Calculated properties

| compound | symmetry | system | theory | remark | result |
|---|---|---|---|---|---|
| Ag2CuTaTe4 | P-42m, #111 | at p = 1.5 GPa | DFT-PBEsol | - | εs 10 |
| Ba2BeN2 | I4/mmm, #139 | ε_[100] = +0.75%, uniaxial | PBEsol+D3(BJ) | - | volume 19 Å^3/atom |
| Nb3B4 | Immm, #71 | +4.5% shear, axes [010] and [001] | DFT-PBEsol | without LO-TO splitting | highest optical phonon frequency at Γ 762 cm-1 |
| La4Cu3Ge | Pmm2, #25 | - | DFT-PBEsol | - | volume 24 Å^3/atom |